DFT results

CsRbSnI6 [F-43m, cubic]
functional: PBEsol
remark: doubtful: the cell and its end members may not have kept one structure
excess enthalpy over a mechanical mixture of Fm-3m Cs2SnI6 and Fm-3m Rb2SnI6: 0.216 meV per atom